Computed values

Sr2CaSbN (space group P4/mmm) by r²SCAN+rVV10 → absolute value of the nuclear quadrupole coupling constant of calcium 10.6 MHz, highest Ca NQR frequency 2.26 MHz, main component V<sub>zz</sub> of the EFG tensor at Sb -8.56 ×10²¹ V/m², Sb quadrupolar asymmetry parameter η<sub>Q</sub> 0.00, absolute value of the nuclear quadrupole coupling constant of antimony 112 MHz, highest Sb NQR frequency 33.7 MHz